A Ni_B center in c-BN (charge 0, spin 3/2, about Td symmetry, nucleus: Ni with 4 N at 1.79 Å, part of the defect and with the most spin) was studied in r²SCAN on HSE06 geometries (remark: not checked against measurements), where its quadrupole coupling eQVzz/h of ⁶¹Ni equals 0.00 MHz.

Within optB88-vdW on rev-vdW-DF2 geometries, an ordered monolayer of the amine C8H19N (R-NH2 → RNH2*, R = octyl) on unfunctionalized RuO2(110) (5.1 molecules/nm², 2 per cell) (remark: not checked against measurements; r2SCAN+rVV10's magnetism here may be an artefact; noisy by about 0.05 eV) is found to have a work function of the uncoated surface of 5.75 eV.

Within harmonic transition-state theory on rev-vdW-DF2, the reaction Ru(dmbd)(CO)3* → Ru(CH3C(CH2)C(CH2)CH2)(CO)3* + H* on Ru(10-15) precovered with 1.2 dmbd per nm² (1.69 nm² cell, dmbd: 2,3-dimethylbutadiene) (remark: this method missed its lab check on clean surfaces' barriers; an adsorbed state may be short-lived; may be too fast, as any rise to the separated fragments isn't counted) is found to have a log10 of the forward rate constant in s⁻¹ (200 °C) of 4.1, a log10 of the forward rate constant in s⁻¹ (300 °C) of 5.3 and a log10 of the forward rate constant in s⁻¹ (400 °C) of 6.1.

The ligand transfer F* + AlCl(CH3)2 → Cl* + AlF(CH3)2, which hands Cl to a top Hf atom (originally bonded to 6 F) on HfF4(-111) (1.78 nm² cell) was studied in transition-state theory on r²SCAN+rVV10 (remark: this method missed its lab check on barriers; a higher saddle may lie on the way; a lower path may exist; the products lie above the transition state), where its log10 of the rate constant of crossing the barrier in s⁻¹ (from the adsorbed state, 150 °C) equals 10.6, its log10 of the rate constant of crossing the barrier in s⁻¹ (from the adsorbed state, 250 °C) equals 10.9 and its log10 of the rate constant of crossing the barrier in s⁻¹ (from the adsorbed state, 350 °C) equals 11.1.

Within DD-RSH-CAM, Mo on Ge's site in Ge4Se3S (P-1) (an ordered alloy, on the 2i site with 1 S + 2 Se neighbours at a mean 2.53 Å) is found to have a zero phonon line (hole capture at charge 0) of 0.79 eV, a relaxation energy (hole capture at charge 0) of 0.25 eV, a mean phonon energy (hole capture at charge 0) of 25 meV, a lower bound on the Huang Rhys factor (hole capture at charge 0) of 9.8, a classical barrier to nonradiative capture (hole capture at charge 0) of 0.30 eV and an emission peak if radiative (hole capture at charge 0) of 0.55 eV.

the reaction Al(CH3)3* → Al(CH3)2* + CH3* on Al-terminated θ-CuAl2(001) precovered with 3.8 (Cp) per nm² (1.83 nm² cell) was studied in rev-vdW-DF2 (remark: this method missed its lab check on clean surfaces' barriers; the surface itself rearranges; an adsorbed state may be short-lived; the barrier may be far too high, as the path may not begin at the reactant's lowest pose; the layer rearranges into a higher form than its reference, and a lower one may exist; the search may have missed a lower arrangement of the layer), where its reverse activation barrier from the separately adsorbed products equals 0.57 eV.

A Pt_C center in Ta2AlC (tantalum aluminum carbide) (No. 194) was studied in RPBE on r²SCAN geometries (remark: not checked against measurements), where its solution energy (against bulk Pt and diamond) equals 6.48 eV.

Within PBE0-D3(BJ)//ωB97X-D3(BJ), the protonolysis reaction SiCl2(NH2)2(g) + NH3(g) → SiCl(NH2)3(g) + HCl(g) is found to have a reaction enthalpy at 298 K of 35.8 kJ/mol.

The ligand transfer F* + Htfac → tfac* + HF (tfac = trifluoroacetylacetonate), which hands tfac to a top Si atom (originally bonded to 3 O and 1 F) on α-cristobalite SiO2(101) with 4.9 F per nm² (1.63 nm² cell) was studied in ωB97M-V//r²SCAN+rVV10 (remark: r2SCAN+rVV10 missed its lab check on barriers), where its activation barrier (from the adsorbed state) equals 1.27 eV, its transition-state energy (relative to the separated reactants) equals 0.67 eV and its reverse barrier (from the adsorbed products) equals 0.09 eV.

A C atom (bonded to 3 H and N; one of 2 alike) of intact adsorbed HNMe2 on hydroxylated wurtzite ZnO(0001), with 5.6 bridging OH per nm² (coverage 0.92 per nm²) was studied in r²SCAN on r²SCAN+rVV10 geometries (remark: the slab has an unscreened polarization field; a bond of the surface opens), where its Bader charge of C (ground state) equals 0.30 e, its Bader charge of C (with the core hole, counting its charge) equals -0.79 e and its adsorbate's gain of Bader electrons with the core hole (which overstates the charge transfer) equals 0.17.

Within transition-state theory on RPBE with r²SCAN+rVV10's prefactor, a single Nb adatom at a densely packed step edge of Ag(100) (remark: the same calculation in r2SCAN+rVV10 missed its lab check on barriers; the adatom is metastable, as it's lower once it enters or rearranges the surface) is found to have a rate per path of hopping along the step's foot (25 °C) of 5.2e+06 s⁻¹, a rate per path of hopping along the step's foot (100 °C) of 7.3e+07 s⁻¹, a rate per path of hopping along the step's foot (250 °C) of 1.5e+09 s⁻¹ and a rate per path of hopping along the step's foot (400 °C) of 7.8e+09 s⁻¹.

The reaction Sn(CH3COO)4* → Sn vacancy + Sn(CH3COO)4(g) at a top Sn atom (originally bonded to 6 F) on (001) SnF4 surface (lateral cell area of 1.65 nm²) was studied in r²SCAN+rVV10 (remark: not checked against measurements), where its desorption energy of the etch product equals 4.16 eV.